rhombohedral cesium mercury phosphide Cs4HgP2 (space group R-3m)
functional: r2SCAN
electron effective mass: 0.32 mₑ

orthorhombic hafnium silicate (HfSiO4) (space group Cmmm)
functional: LDA
electron effective mass: 0.54 mₑ